{"compound": "Cd3Te4Tl2", "space_group": "No. 115", "method": "r²SCAN+rVV10", "mean atomic volume [A^3/atom]": 34}
{"compound": "Na2PbTc", "space_group": "No. 129", "method": "DFT (r2SCAN)", "maximum local magnetic moment [μB]": 0.72, "magnetization [T]": 0.00, "Fermi-level spin polarization magnitude [%]": 0.00, "energy advantage of parallel spin alignment over the best alternative arrangement [meV per magnetic atom]": -4}
{"compound": "Nb7O8", "space_group": "No. 65", "method": "DFT (r2SCAN)", "total magnetic moment per atom [μB/atom]": 0.0}
{"compound": "Al6CoFe3", "space_group": "No. 123", "method": "DFT (r2SCAN)", "formation enthalpy [eV atom⁻¹]": -0.3}
{"compound": "AgFe2NaS4", "space_group": "No. 7", "method": "DFT (r2SCAN)", "total magnetic moment per atom [μB/atom]": 0.0}
{"compound": "MoP2Tc", "space_group": "No. 187", "method": "DFT-PBEsol", "mean atomic volume [A^3/atom]": 14}
{"compound": "MoO6YZn2", "space_group": "No. 166", "method": "DFT (r2SCAN)", "remark": "the magnetic order is undecided", "maximum local magnetic moment [μB]": 0.66, "magnetization [T]": 0.10, "Fermi-level spin polarization magnitude [%]": 100, "energy advantage of parallel spin alignment over the best alternative arrangement [meV per magnetic atom]": 0.0}
{"compound": "Mn4N5W(121) slab", "space_group": "No. 82", "method": "DFT (r2SCAN)", "E_surf [J/m2]": 1.4}